Calculated properties

Crystal	Symmetry	Theory	Result
orthorhombic Rb<sub>2</sub>KCaBr<sub>5</sub>	Immm	r²SCAN + SOC	energy separation of the spin-split valence bands 0.00 meV; valence-band spin-splitting strength α<sub>v</sub> 0.00 eV Å; conduction-band spin splitting Δ<sub>c</sub> 0.00 meV; CB spin-splitting coefficient α 0.00 eV Å
tetragonal CsCeTa<sub>2</sub>O<sub>7</sub>	P4/mmm	DFT-HSE06	theoretical band-gap energy 2.81 eV